Compound; Space group; Case; Method; Remark; ω_max(Γ) [cm-1]
Ba2ScO3F; P4/nmm; on the lattice of Ba2YO3F; PBEsol; without LO-TO splitting; 588
ZrRhNiCu; Pmmm; +4.5% uniaxial strain along [001], other dimensions held; r2SCAN; without LO-TO splitting; 210